[DFT-r2SCAN] orthorhombic Ho₅Tl₂Sb₂ (space group Cmce): second-largest principal plasma energy ħω_p as a fraction of the largest = 0.91, solar-weighted absorptance of a planar surface = 53 %, visible light transmittance of a film 10 nm thick = 38 %, localised surface plasmon Q factor (−ε1/ε2) for 633 nm light = 0.00, spectral reflectance at 633 nm = 40 %, 633 nm reflectivity contrast between light polarizations = 1 points
[DFT-r2SCAN] monoclinic Sc₂SnTe₄ (space group C2/m), (401̄) facet: surface energy γ = 0.2 J m-2
[DFT-r2SCAN] trigonal Nb₃W₂Mo₄ (space group P3̄m1), (112̄1) facet: work function φ = 4.1 eV
[Boltzmann equation in the hybrid HSE06] CdCoP2O7 (space group C2): wave-like tunneling fraction of κL at room temperature from the Boltzmann transport equation with HSE06 = 19.30 %, mean frequency-normalised phonon linewidth at room temperature from HSE06 Boltzmann transport = 4.47 %
[DFT-r2SCAN] Cs2Li3GaO4 (space group Ibam), (001) surface (remark: may be polar): surface energy γ = 1.5 J m-2
[DFT-r2SCAN] cubic Mg₆TiO₈ (space group Fm3̄m): shear modulus = 109 GPa, Young's modulus E = 263 GPa
[r²SCAN+rVV10] orthorhombic Dy₃Rh₂In₃ (space group Cmcm): ΔEf = -0.7 eV/atom
[r²SCAN+rVV10] 1T-silicon ditelluride, (101̄1) facet: surface energy γ = 0.2 J m-2
[G₀W₀@r²SCAN (with r²SCAN's spin-orbit coupling added)] rhombohedral CdZnTe₂ (space group R3m): computed G0W0+SOC direct band gap = 1.64 eV, smallest vertical gap minus band gap by single-shot GW including spin-orbit effects = 0.00 eV
[DFT-r2SCAN] tetragonal BeZnSn₂Sb₄ (space group I4̄): r2SCAN-BTE phonon thermal conductivity at room temperature, maximised over all directions = 14.73 W/(m K)
[DFT-r2SCAN] Mg3BiSb (space group P3m1): high-frequency dielectric constant ε∞ (r2SCAN) = 12.87
[AMSET without the carriers' screening of phonons (r²SCAN's bands fitted to HSE06's, with spin-orbit coupling)] antiperovskite Sr₃BiN: p-type carrier mobility at 600 K computed with AMSET = 61 cm²/Vs, AMSET power factor S²σ at optimal hole doping at 600 K = 4.6 μW/(cm K²), AMSET thermopower at 600 K for 10¹⁹ cm⁻³ hole doping = 219 uV/K, ZT_max (p-type, T = 600 K, κph assumed) = 0.23, second-best-axis μp at 600 K computed with AMSET = 61 cm²/Vs, polar optical phonon scattering rate of holes in the pure crystal at 600 K = 130.2 per ps
[r²SCAN+rVV10] orthorhombic InSnBi (space group Pnma): ΔEf = 0.1 eV/atom
[r²SCAN+rVV10] hexagonal K₆PbSe₄ (space group P6₃mc), (0001) facet: surface energy γ = 0.3 J m-2
[AMSET without the carriers' screening of phonons (r²SCAN's bands fitted to HSE06's, with spin-orbit coupling)] CdAlSbTe (space group R3m): p-type carrier mobility at 600 K computed with AMSET = 60 cm²/Vs, AMSET power factor S²σ at optimal hole doping at 600 K = 16.1 μW/(cm K²), AMSET thermopower at 600 K for 10¹⁹ cm⁻³ hole doping = 323 uV/K, ZT_max (p-type, T = 600 K, κph assumed) = 0.54, second-best-axis μp at 600 K computed with AMSET = 75 cm²/Vs, polar optical phonon scattering rate of holes in the pure crystal at 600 K = 60.2 per ps
[r²SCAN, from the Fermi surface] tetragonal SrPd₂Zn₂ (space group I4/mmm): average unscreened plasma frequency = 4.60 eV